Simulation summary

HSE06 gives a vacancy of Hf in HfO2 in Pca21 (in its lowest form at each charge) (remark: not checked against measurements) a relaxation volume for q = -2, E_F at the VBM of 5.9 Å3, a defect relaxation volume in charge state -2 at E_F = E_CBM of 3.1 Å3, a biaxial strain coefficient of the formation energy ((001) plane, tensile strain positive) in charge state -2, Fermi energy at the valence-band maximum of 5 meV/% and a slope of defect formation energy vs. tensile strain, uniaxial stress along [100], charge -2, Fermi level at the valence band edge of 77 meV/%. PBEsol predicts that the hcp-Ru(0001)/CsCl-type-RuAl(110) interface (bottom → top, 15:8 surface cells, ε_max = 2%, close-packed rows ∥) (remark: the same calculation in r2SCAN missed its lab check; an idealized interface) has a work of adhesion between the lower Ru and the upper RuAl of 4.97 J m-2. r2SCAN+rVV10 predicts that the 180° DW on (31-40) in wurtzite-type SiC (IDB* with kinks 3.5 u.c. apart, migration step = shift of the existing kinks) (remark: not checked against measurements; small changes of the gap are unreliable) has a calculated bandgap (of a single domain, on the supercell's k-mesh) of 2.69 eV, a calculated bandgap (with the walls, on the supercell's k-mesh) of 2.74 eV, a VBM shift relative to a single domain of 0.02 eV and a conduction band offset relative to a single domain of 0.06 eV. r2SCAN gives diffusion of Mo-site Sn via Mo vacancies in Mo in Im-3m (path: the lowest for long-range travel) a migration energy of 1.80 eV.